Compound	Space group	System	Theory	Remark	Atomic p spin population ρ_p (PAW sphere) [electrons]
alpha-alumina	-	substitutional iridium on the aluminum site, charge +2, spin 1, about C1 symmetry, nucleus: O with 3 Al at 1.93 to 2.11 Å and 1 Ir at 1.94 Å, 1.94 Å from the atom with the most spin	DFT-HSE06	-	0.073
HZO (HfZrO4)	No. 7	substitutional gallium on the hafnium site neighboring substitutional yttrium on the hafnium site, polar orthorhombic phase, Hf and Zr in alternate (001) planes, charge -1, spin 1/2, about C1 symmetry, nucleus: O with 2 Hf at 2.05 to 2.14 Å and 1 Zr at 2.16 Å, 4.98 Å from the atom with the most spin	DFT-HSE06	a lower, rearranged state exists	0.016
baddeleyite-type hafnium oxide	-	substitutional indium on the hafnium site neighboring substitutional lutetium on the hafnium site, charge -1, spin 1/2, about C1 symmetry, nucleus: O with 2 Hf at 2.01 to 2.13 Å and 1 In at 2.11 Å, 2.85 Å from the atom with the most spin	DFT-HSE06	this charge is never the stable one	0.027
monoclinic ZrO2	P21/c	Ni on Zr's site, charge +2, spin 1, about C1 symmetry, nucleus: O with 1 Ni at 1.86 Å and 2 Zr at 2.11 to 2.17 Å, 2.59 Å from the atom with the most spin	DFT-HSE06	a lower, rearranged state exists	0.026
wurtzite GaN	P63mc	Ru on Ga's site, charge 0, spin 1/2, about Cs symmetry, nucleus: N with 3 Ga at 1.91 to 1.95 Å and 1 Ru at 2.03 Å, 2.03 Å from the atom with the most spin, mean of 2 alike	DFT-HSE06	-	0.037
hexagonal lanthanum oxide	-	substitutional chromium on the lanthanum site, charge -1, spin 2, about C1 symmetry, nucleus: O with 1 Cr at 2.05 Å and 3 La at 2.36 to 2.38 Å, 2.05 Å from the atom with the most spin	DFT-HSE06	-	-0.002
B1 magnesium oxide	-	substitutional gallium on the magnesium site neighboring substitutional nitrogen on the oxygen site, charge -1, spin 1/2, about C4v symmetry, nucleus: N with 1 Ga at 1.90 Å and 5 Mg at 2.08 to 2.10 Å, part of the defect, 1.9 Å from the atom with the most spin	DFT-HSE06	this charge is never the stable one	0.044
beta-gallium oxide	No. 12	substitutional beryllium on the gallium site neighboring substitutional tin on the gallium site, charge +1, spin 1/2, on the Ga site with 4 O at a mean 1.84 Å and the Ga site with 6 O at a mean 2.00 Å, about Cs symmetry, nucleus: Be with 3 O at 1.59 to 1.67 Å, part of the defect, 1.95 Å from the atom with the most spin	DFT-HSE06	-	-0.004
rutile GeO2	P42/mnm	N on O's site next to Si on Ge's site, charge 0, spin 1/2, about C2v symmetry, nucleus: O with 3 Ge at 1.87 to 1.92 Å, 2.72 Å from the atom with the most spin, mean of 4 alike	DFT-HSE06	-	0.012
wurtzite aluminum nitride	No. 186	substitutional silicon on the aluminum site neighboring a nitrogen monovacancy, charge +1, spin 1/2, about Cs symmetry, nucleus: N with 1 Si at 1.80 Å and 3 Al at 1.91 to 1.94 Å, 1.8 Å from the atom with the most spin	DFT-HSE06	-	0.029